{"compound": "BaCaH₄Ge₂O₈", "space_group": "I4̄", "method": "r²SCAN", "remark": "doubtful: the cell and its end members may not have kept one structure", "alloy formation enthalpy from the I4̄2d parent compounds BaH₂GeO₄ and CaH₂GeO₄ [meV per atom]": 26.18}